DFT results

Compound & Space group & Theory & Cell length a [Å] & b-axis lattice constant [Å] & c [Å] \\
\hline
Sr2AgGa & #38 & r2SCAN & 4.745 & 4.608 & 11.53 \\